Calculated properties

According to r2SCAN with HSE06 band edges, a film of TaSi2 on Si(110), with interfacial Ga (remark: this method failed its lab check) has an E_c − E_F at the interface of 0.58 eV and an E_F − E_v at the interface of 0.54 eV.
According to r2SCAN with HSE06 band edges, a film of NiSi2 on Si(111), with interfacial Ca (remark: this method failed its lab check) has an E_c − E_F at the interface of 0.31 eV and an E_F − E_v at the interface of 0.80 eV.